{"formula": "otherwise hydrogen-saturated 2×1 silicon (001) surface", "case": "band of the symmetric Si-H stretch of SiH3 bonded to Si (one mode per cell) at the reacting site after the step SiH3CH3(g) → SiH3* + CH3* (at the two atoms of one dimer (bare Si and bare Si)), supercell cross-section 2.4 nm²", "xc": "r2SCAN+rVV10", "remark": "the product may have lower forms", "average length of the stretching bonds [Å]": 1.487, "longitudinal Cartesian force constant between the bonded atoms [eV/Å²]": 16.4}
{"formula": "a-InGaZnO4 surface at a coverage of 6.9 OH/nm²", "case": "band of the antisymmetric W-F stretch of F bonded to W (mixed with the W-O stretch of OH bonded to Ga and W; the lower in wavenumber of 2 such; one mode per cell) at the reacting site after the step O-WF5* + H2O → O-WF4(OH)* + HF (earlier: WF6 binds at O-H and loses F as HF), supercell cross-section 1.2 nm²", "xc": "GGA-PBEsol", "remark": "one small patch, and a learned potential made the glass; the product may have lower forms", "average length of the stretching bonds [Å]": 1.924}
{"formula": "(10-10) surface of AlN with one NH2 group bonded to each outermost aluminum and one hydrogen atom to each outermost nitrogen", "case": "band of the antisymmetric Al-N stretch of N bonded to three Al and Hf (3 modes per cell) at the reacting site after the step N-H* + N-Hf(NH2)3* → (N)2Hf(NH2)2* + NH3 (earlier: HfCl4 binds at N-H and loses Cl as HCl, then NH3 replaces the grafted group's Cl with NH2, releasing HCl (three times)), supercell cross-section 0.9 nm²", "xc": "r2SCAN+rVV10", "remark": "the product may have lower forms", "average length of the stretching bonds [Å]": 1.857, "longitudinal Cartesian force constant between the bonded atoms [eV/Å²]": 10.7, "relative contribution of the named vibration to the band [%]": 43}
{"formula": "α-cristobalite SiO2(101) with 4.9 single silanols per nm²", "case": "band of the O-H stretch of weakly hydrogen-bonded OH bonded to Si (the lower in wavenumber of 2 such; one mode per cell) at the reacting site after the step Sn-O-H* + HfCl4 → Sn-O-HfCl3* + HCl (earlier: SnCl4 binds at O-H and loses Cl as HCl, then H2O replaces the grafted group's Cl with OH, releasing HCl (three times)), 1.6 nm² cell", "xc": "GGA-PBEsol", "remark": "the product may have lower forms", "average length of the stretching bonds [Å]": 0.981}